GdVWO6 (space group P312); r²SCAN; heat of formation -2.86 eV per atom